formula; system; functional; remark; C 1s core-level shift relative to C bonded to 3 H and Ga in gas-phase GaMe3 [eV]; carbon 1s initial-state core-level shift relative to C bonded to 3 H and Ga in gaseous GaMe3 [eV]; C 1s CLS final-state contribution (ref. C bonded to 3 H and Ga, gaseous TMGa) [eV]
SiO2(101) (α-cristobalite, single SiOH: 4.9 nm⁻²); "C atom (in CH5GaN; bonded to 3 H and Ga) of the adsorbed product of the step O-GaMe2* + NH3 → O-GaMe(NH2)* + CH4 (earlier: GaMe3 binds at O-H and loses Me as CH4), surface coverage 0.61 nm⁻²"; r²SCAN ΔSCF on r²SCAN+rVV10 geometries; "not checked against measurements; the product may have lower forms"; 0.41; 0.98; -0.57